DFT results

Calculations on Ge2Se3 in R-3m with r2SCAN+rVV10 yield a bandwidth of hyperbolic dispersion of 0.30 eV and a mean interband ε″ (800–2500 nm) of 14.